Calculated properties

* titanium mononitride (space group Fm-3m, no. 225), in biaxial tension in (111), equal strains in the plane, free along its normal: PBEsol mean in-plane Cauchy stress at a biaxial strain of 0.8% 4.63 GPa, mean in-plane Cauchy stress at a biaxial strain of 2% 11.1 GPa, mean in-plane Cauchy stress at a biaxial strain of 4% 20.6 GPa, mean in-plane Cauchy stress at a biaxial strain of 6% 29.1 GPa, mean in-plane Cauchy stress at a biaxial strain of 8% 36.6 GPa
* cubic boron monoarsenide (space group F-43m, no. 216), Sb incorporated on the B sublattice, charge +2, no free-carrier scattering, 1e20 defects/cm³: HSE06 (partly with r²SCAN force constants) + T-matrix and Boltzmann transport (remark: the same calculation in r2SCAN missed its lab check on dopants that give free carriers; from a small supercell, whose images affect the defect strongly) average phonon-defect scattering rate at 1.5 THz due to the mass difference only 0.60 ns⁻¹, average phonon-defect scattering rate at 2 THz due to the mass difference only 2.5 ns⁻¹, average phonon-defect scattering rate at 3 THz due to the mass difference only 35 ns⁻¹, average phonon-defect scattering rate at 4 THz due to the mass difference only 130 ns⁻¹, average phonon-defect scattering rate at 6 THz due to the mass difference only 37 ns⁻¹, average phonon-defect scattering rate at 8 THz due to the mass difference only 47 ns⁻¹
* hydrogen interstitial (H_i) in a-InGaZnO4 quenched at a rate of 270 K/ps, mean over sites: HSE06 (relaxed in HSE06) (remark: a learned potential made the glass; not checked against measurements; the RPA puts such levels lower in energy) charge transition level ε(+1/-1) below the CBM with the -1 state restricted to the hydride -0.76 eV
* Si substituting for Al at the Σ5 (310)[001] symmetric tilt grain boundary in CsCl-type RuAl, one solute atom per 0.84 nm²: PBEsol (remark: not checked against measurements) Rice-Wang ΔW_sep per solute, most favorable free-surface site on either side of the fracture (< 0 embrittling) 0.19 eV
* gas-phase reaction SiMe3(vinyl) → SiMe3 + vinyl: PBE0-D3(BJ) R(Si-C_LG) in the reactant, LG = leaving group 1.869 Å, Wiberg-Mayer bond order to the leaving group (total) 0.87, compliance-based force constant of the bond that breaks 291 N/m, Bader charge of the leaving ligand in the reactant -0.73 e, electronic dissociation energy to frozen fragments 438 kJ/mol
* cubic strontium titanium oxide, N incorporated on the O sublattice, with the pure elements as reservoirs: HSE06 (remark: not checked against measurements) defect formation energy at mid-gap 5.00 eV, energetically most favorable charge state, Fermi level halfway between VBM and CBM -1 e, E_f(q = +3, EF = E_VBM) 0.59 eV, E_f(q = +2, EF = E_VBM) 1.72 eV, E_f(q = -1, EF = E_VBM) 6.67 eV
* single substitutional Br impurity in the surface plane of Ru(0001), Br relaxes off the site: rev-vdW-DF2 (remark: this method missed its lab check on pure metals) substitution energy of Br for Ru (Br referenced to gas-phase HBr minus ½ H2, Ru to solid Ru) -0.60 eV, energy change on moving the impurity to this site from an equivalent site 4.2 Å below the surface -4.73 eV
* N2H4 adsorbed on ethylbenzene-precovered Mo(110) (1.7 PhEt/nm²), 1.75 nm² cell, PhEt: ethylbenzene: rev-vdW-DF2 (remark: this method missed its lab check on clean surfaces; the search may have missed a lower arrangement of the layer; the clean surface's cell may differ in width) ΔE_ads relative to the clean surface (positive = weaker adsorption) 0.44 eV
* the gas-phase dissociation TaF3(OH) → TaF3 + OH: ωB97M-V//ωB97X-D3(BJ) (remark: not checked against measurements) energy required to break the bond at T = 0 K 4.65 eV
* Σ17 symmetric tilt CSL boundary with GB plane (410) and rotation axis [001] in fcc Ag: PBEsol + Landauer transport (remark: the same calculation in r2SCAN missed its lab check) RA 0.135 fΩ m², mean electron reflectance 10.5 %, Landauer conductance divided by cross-sectional area 0.7792 ×10¹⁵ S/m²
* clean W(110), surface W atom (bonded to 10 W, and to O of the adsorbate; level with the adsorbate-free surface's top heavy atom; one of 2 alike) beside reacted CO2 (split into CO (on W) and O (on W)), coverage 0.88 per nm²: PBEsol ΔSCF on r²SCAN+rVV10 geometries (remark: its lab check passed, but had no case like this; other products may be lower) W 4f7/2 binding energy (referenced to the Fermi level, calibrated to one measured line) 31.31 eV, W 4f7/2 core-level shift with respect to the substrate line -0.08 eV
* gas-phase reaction e + CH2F2 → CHF2 + H⁺ + 2e: PBE0-D3(BJ)//ωB97X-D3(BJ) 0 K thermochemical threshold energy 17.75 eV